First-principles data

With r²SCAN, we obtain for monoclinic Ca<sub>4</sub>IrCu intermetallic in C2/c, #15 a spectral width of the hyperbolic regime of 0.00 eV and an average interband ε₂ between 800 and 2500 nm of 35. Calculations on tetragonal Ni<sub>3</sub>Si (trinickel silicide) in I4/mmm, #139 with r²SCAN yield a spectral width of the hyperbolic regime of 0.00 eV and an average interband ε₂ between 800 and 2500 nm of 47. Calculations on hexagonal zirconium gallium antimonide Zr<sub>6</sub>GaSb<sub>2</sub> in P-62m, #189 with r²SCAN yield a spectral width of the hyperbolic regime of 0.00 eV and an average interband ε₂ between 800 and 2500 nm of 34. With r²SCAN, we obtain for tetragonal La<sub>2</sub>Ga<sub>2</sub>Al intermetallic in P4/mbm, #127 a spectral width of the hyperbolic regime of 0.00 eV and an average interband ε₂ between 800 and 2500 nm of 36. With r²SCAN, we obtain for orthorhombic CoNi<sub>2</sub>Ir intermetallic in Pmm2, #25 a spectral width of the hyperbolic regime of 0.00 eV and an average interband ε₂ between 800 and 2500 nm of 53. Calculations on orthorhombic ScCu<sub>2</sub>Ga<sub>2</sub> intermetallic in Immm, #71 with r²SCAN yield a spectral width of the hyperbolic regime of 0.00 eV and an average interband ε₂ between 800 and 2500 nm of 36. Calculations on Sc4Rh2Au in R-3m with r²SCAN yield a spectral width of the hyperbolic regime of 0.00 eV and an average interband ε₂ between 800 and 2500 nm of 31. Calculations on tetragonal La<sub>2</sub>RhCu<sub>4</sub>Ga<sub>3</sub> intermetallic in P-4m2, #115 with r²SCAN yield a spectral width of the hyperbolic regime of 0.00 eV and an average interband ε₂ between 800 and 2500 nm of 41. Calculations on SrAg6Ga4 in P-6m2 with r²SCAN yield a spectral width of the hyperbolic regime of 0.00 eV and an average interband ε₂ between 800 and 2500 nm of 50. With r²SCAN, we obtain for orthorhombic V<sub>2</sub>W<sub>3</sub>Mo<sub>3</sub> intermetallic in Immm, #71 a spectral width of the hyperbolic regime of 0.00 eV and an average interband ε₂ between 800 and 2500 nm of 39. Calculations on trigonal La<sub>6</sub>RhIr intermetallic in P-31c, #163 with r²SCAN yield a spectral width of the hyperbolic regime of 0.00 eV and an average interband ε₂ between 800 and 2500 nm of 40. With r²SCAN, we obtain for orthorhombic La<sub>5</sub>PtIn<sub>2</sub> intermetallic in Pbam, #55 a spectral width of the hyperbolic regime of 0.00 eV and an average interband ε₂ between 800 and 2500 nm of 40. With r²SCAN, we obtain for monoclinic Sr<sub>3</sub>Zn<sub>4</sub>Sn<sub>2</sub> intermetallic in C2/m, #12 a spectral width of the hyperbolic regime of 0.00 eV and an average interband ε₂ between 800 and 2500 nm of 23. Calculations on tetragonal MgIn<sub>11</sub> intermetallic in P4/mmm, #123 with r²SCAN yield a spectral width of the hyperbolic regime of 0.00 eV and an average interband ε₂ between 800 and 2500 nm of 72. Calculations on orthorhombic La<sub>2</sub>Ni<sub>5</sub>Ga<sub>3</sub> intermetallic in Ibam, #72 with r²SCAN yield a spectral width of the hyperbolic regime of 0.00 eV and an average interband ε₂ between 800 and 2500 nm of 46. With r²SCAN, we obtain for rhombohedral AgZn<sub>7</sub>Al<sub>12</sub> intermetallic in R-3, #148 a spectral width of the hyperbolic regime of 0.00 eV and an average interband ε₂ between 800 and 2500 nm of 125. With r2SCAN+U, we obtain for V6O13 in C2/m a spectral width of the hyperbolic regime of 0.41 eV and an average interband ε₂ between 800 and 2500 nm of 3.9. With r²SCAN, we obtain for Ti4PtN2 in Cmcm a spectral width of the hyperbolic regime of 0.00 eV and an average interband ε₂ between 800 and 2500 nm of 40. Calculations on tetragonal NiIn<sub>6</sub> intermetallic in P4/mmm, #123 with r²SCAN yield a spectral width of the hyperbolic regime of 0.00 eV and an average interband ε₂ between 800 and 2500 nm of 69. Calculations on tetragonal holmium iridium silicide HoIr<sub>2</sub>Si<sub>2</sub> in P4/nmm, #129 with r²SCAN yield a spectral width of the hyperbolic regime of 0.00 eV and an average interband ε₂ between 800 and 2500 nm of 31. With r²SCAN, we obtain for ScRu2 in P63/mmc a spectral width of the hyperbolic regime of 0.00 eV and an average interband ε₂ between 800 and 2500 nm of 54. With r²SCAN, we obtain for orthorhombic Ti<sub>5</sub>Co intermetallic in Cmcm, #63 a spectral width of the hyperbolic regime of 0.00 eV and an average interband ε₂ between 800 and 2500 nm of 49. With r²SCAN, we obtain for orthorhombic Sr<sub>2</sub>CaPd<sub>2</sub> intermetallic in Immm, #71 a spectral width of the hyperbolic regime of 0.00 eV and an average interband ε₂ between 800 and 2500 nm of 25. With r²SCAN, we obtain for monoclinic SrRhZn<sub>11</sub> intermetallic in C2/m, #12 a spectral width of the hyperbolic regime of 0.00 eV and an average interband ε₂ between 800 and 2500 nm of 59.